{"formula": "Ta2Nb2Ni5", "sg": "Immm", "xc": "PET-OMat-S (machine-learned potential)", "lowest zone-center optical phonon frequency (negative if imaginary) [cm^-1]": 76.80}
{"formula": "orthorhombic Fe1 O1 Pd1 Te1", "sg": "Pmmn, No. 59", "case": "90° spiral spin structure", "xc": "hybrid DFT (HSE06)", "net spin moment [μB/atom]": 0.0}
{"formula": "Mn4Pd5", "sg": "I4/mmm", "case": "on the lattice of Mn4Co5", "xc": "DFT-PBEsol", "average distance from each atom to its closest neighbor [angstrom]": 2.257, "mean distance between the palladium site and the 8 closest atoms [angstrom]": 2.501}
{"formula": "orthorhombic Fe1 Ni3", "sg": "Pmmm, No. 47", "measured": "Fe1 Ni3 (Cu3Au type, Pm-3m): saturation moment per atom = 1.2 μB (0 K, ordered state)", "xc": "DFT (r2SCAN)", "net spin moment [μB/atom]": 1.3}
{"formula": "Ag9InSn2", "sg": "P-6m2", "xc": "PET-OMat-S (machine-learned potential)", "bulk elastic modulus [GPa]": 71}
{"formula": "orthorhombic In2 Ru1", "sg": "Fddd, No. 70", "xc": "DFT-PBEsol", "V/N [Å3/atom]": 18}
{"formula": "AgMnAuAsTe4", "sg": "I-4", "xc": "DFT (r2SCAN)", "average DOS within approximately ±0.2 eV of the Fermi level [states/eV per atom]": 0.226, "spin polarization P close to the Fermi level [%]": 48.80, "highest spin magnetic moment among all atomic sites [μ_B]": 4.205}
{"formula": "tetragonal Co2 N1 Ni1 Pt1", "sg": "P4/mmm, No. 123", "case": "P = 10 GPa", "xc": "DFT (r2SCAN)", "average DOS within approximately ±0.2 eV of the Fermi level [states/eV per atom]": 0.898, "spin polarization P close to the Fermi level [%]": -77.13, "GH [GPa]": 104.4, "Hill-averaged Young's modulus [GPa]": 278.4, "C11 [GPa]": 468.8, "C12 [GPa]": 205.6}
{"formula": "Ni4SnSb", "sg": "P4mm", "xc": "DFT-PBEsol", "average DOS within approximately ±0.2 eV of the Fermi level [states/eV per atom]": 0.697, "GH [GPa]": 53.01, "Hill-averaged Young's modulus [GPa]": 142.7, "C11 [GPa]": 201.5, "C12 [GPa]": 120.5, "C13 [GPa]": 123.3}
{"formula": "rhombohedral Al1 La2 Ni1 O6", "sg": "R-3, No. 148", "case": "AFM, alternating (10-10) planes", "xc": "HISS", "theoretical energy band gap [eV]": 3.1}
{"formula": "Ba3Au2P4", "sg": "C2/m", "xc": "DFT-PBEsol", "D_calc [g/cm3]": 7.136, "average distance from each atom to its closest neighbor [angstrom]": 2.656, "cell length a [angstrom]": 11.71, "unit cell dimension b [angstrom]": 4.367, "cell parameter along the c axis [angstrom]": 8.476, "conventional unit-cell parameter β [deg]": 93.46}
{"formula": "Sr4CuAuBi2", "sg": "P4/mmm", "xc": "PBEsol+D3(BJ)", "ΔEf [eV/atom]": -0.7}